Computed values

When chalcopyrite-type CuPN$_{2}$ is calculated with DFT (r2SCAN), the net moment is 0.00 μB per atom.
We ran r2SCAN+rVV10 on ScSbN (P21/m) and found that its net moment is 0.00 μB per atom.
We ran DFT (r2SCAN) on Fe$_{4}$CoAl$_{4}$Ge (#83) and found that its net moment is 0.00 μB per atom.
We ran DFT (r2SCAN) on BaPt2Si2 (I4/mmm) and found that its net moment is 0.00 μB per atom.
We ran DFT (r2SCAN) on ZrTiVCrGe$_{2}$ (#11) and found that its net moment is 0.00 μB per atom.
When AlF$_{3}$ (#182) is calculated with DFT (r2SCAN), the net moment is 0.00 μB per atom.
When Be$_{7}$Mn$_{2}$O$_{11}$ (#4) is calculated with hybrid DFT (HSE06), the net moment is 0.00 μB per atom.
We ran DFT (r2SCAN) on MoCu$_{3}$ (#225) and found that its net moment is 0.00 μB per atom.
When KNa$_{2}$P (#225) is calculated with LAK, the net moment is 0.00 μB per atom.
We ran DFT (r2SCAN) on cubic K2SiF6 (Fm-3m) and found that its net moment is 0.00 μB per atom.
When AlTi$_{2}$N$_{3}$ (#194) is calculated with DFT (r2SCAN), the net moment is 0.00 μB per atom.
When TiIr$_{2}$O$_{7}$ (#4) is calculated with r2SCAN+rVV10, the net moment is 0.00 μB per atom.
We ran DFT (r2SCAN) on La$_{4}$YTi$_{4}$N$_{10}$ (#107) and found that its net moment is 0.00 μB per atom.
When LiInPo2 (P-4m2) is calculated with r2SCAN+rVV10, the net moment is 0.00 μB per atom.
We ran DFT (r2SCAN) on SrZr$_{2}$VN$_{5}$ (#14) and found that its net moment is 0.00 μB per atom.
When MgMoO3 (Cc) is calculated with r2SCAN+U, the net moment is 0.00 μB per atom.
When Pa$_{2}$NiC$_{2}$ (#139) is calculated with DFT (r2SCAN), the net moment is 0.00 μB per atom.
We ran hybrid DFT (HSE06) on Cs$_{6}$MgGe$_{8}$ (#58) and found that its net moment is 0.00 μB per atom.
When Cu4ZnO3 (Pmmm) is calculated with DFT (r2SCAN), the net moment is 0.00 μB per atom.
We ran r2SCAN+U on ZnVO$_{3}$ (#15) (remark: the magnetic order is undecided) and found that its net moment is 0.20 μB per atom.
We ran DFT (r2SCAN) on CuZr2MoN4 (C2) and found that its net moment is 0.00 μB per atom.
We ran r2SCAN+rVV10 on GeAs$_{2}$Se$_{5}$ (#14) and found that its net moment is 0.00 μB per atom.
When YAg$_{2}$ScO$_{4}$ (#57) is calculated with DFT (r2SCAN), the net moment is 0.00 μB per atom.
We ran DFT (r2SCAN) on Nb$_{4}$Cr$_{3}$Cu$_{3}$ (#8) and found that its net moment is 0.00 μB per atom.